Calculated properties

With rev-vdW-DF2, we obtain for cyclic surface species [C(C(CH)(CH$_{2}$))CH(O)CHC(C)CHCH] on Ru(0001) (remark: this method missed its lab check) a formation energy (against CH4(g), H2O(g) and H2(g)) of 9.31 eV.